DFT results

Task: estimate the r2SCAN+rVV10 result for Li at an interstitial site in monoclinic MgHg<sub>2</sub>Te<sub>3</sub> in Cc.
Answer: binding energy E<sub>b</sub> of one inserted Li atom 0.52 eV, intercalation voltage for one added Li atom 0.52 V, volume change on inserting one Li atom 20.1 Å3 and Li-induced change in net cell magnetic moment (one atom added) 0.00 Bohr magnetons

Q: What does DFT-r2SCAN give for Li at an interstitial site in alpha-Sr<sub>2</sub>V<sub>2</sub>O<sub>7</sub>?
A: The binding energy E<sub>b</sub> of one inserted Li atom is 1.06 eV, the intercalation voltage for one added Li atom is 1.06 V, the volume change on inserting one Li atom is 8.5 Å3 and the Li-induced change in net cell magnetic moment (one atom added) is 1 Bohr magnetons.

Q: What does DFT-r2SCAN give for Li at an interstitial site in tetragonal ScPdPt<sub>6</sub> in P4/mmm?
A: The binding energy E<sub>b</sub> of one inserted Li atom is -1.51 eV, the intercalation voltage for one added Li atom is -1.51 V, the volume change on inserting one Li atom is 11.9 Å3 and the Li-induced change in net cell magnetic moment (one atom added) is 0.00 Bohr magnetons.

Q: What does DFT-r2SCAN give for interstitial Li in orthorhombic Li<sub>2</sub>MnN<sub>2</sub> in Ibam?
A: The binding energy E<sub>b</sub> of one inserted Li atom is -0.09 eV, the intercalation voltage for one added Li atom is -0.09 V, the volume change on inserting one Li atom is 9.4 Å3 and the Li-induced change in net cell magnetic moment (one atom added) is 1 Bohr magnetons.